compound	symmetry	system	theory	remark	result
Cu2LiNaO2	Immm	-	r2SCAN	doubtful	hole effective mass mh* harmonically averaged over directions 6.131 m_0
PbTaSe2	P-6m2	As substituting for Pb, 25% As doping	PBE	-	unit-cell parameter a 3.475 Å; unit-cell edge length c 9.401 Å; average nearest-neighbor distance at the 8-coordinate dopant site 3.357 Å; atomic volume change ΔΩ/Ω0 -1.251 %